Calculated properties

compound  case  functional  remark  lowest-formation-energy charge state across the whole amorphous InGaZnO4 band gap [e]
an O vacancy near the interface of amorphous SiO2 on amorphous InGaZnO4  5.6 Å into the amorphous SiO2 from interface 1  TASK  one site in one model; shallow levels aren't counted; includes a wider rearrangement of the stack  2